At the PBEsol ΔSCF on r2SCAN+rVV10 geometries level, a surface Ru atom (bonded to 9 Ru, and to N and Hf of the adsorbate; 0.2 Å above the adsorbate-free surface's top heavy atom; one of 2 alike) beside intact adsorbed Hf(NEtMe)4 on uncovered (0001) face of ruthenium (adsorbed at an areal density of 0.63/nm²) (remark: its lab check passed, but had no case like this) shows a BE(Ru 3d5/2) relative to the Fermi edge with single-line experimental calibration of 279.74 eV and a ruthenium 3d5/2 core-electron binding energy shift (ΔCEBE) from the same level in the substrate of -0.25 eV.